compound	system	theory	remark	energy change on adsorption of the intact reactant (negative if bound) [eV]	energy of the product state with respect to the non-interacting reactants [eV]
Si(100)-(2×1), with one Cl on each dimer atom	etch step (*O)2(*SiCl)SiCl + HCl(g) → (*O)(*SiCl)SiCl2 + *OH (HCl breaking the Si-O back bond; O inserted in two of its back bonds), 1.18 nm² cell	rev-vdW-DF2//r²SCAN+rVV10	not checked against measurements	-0.16	0.15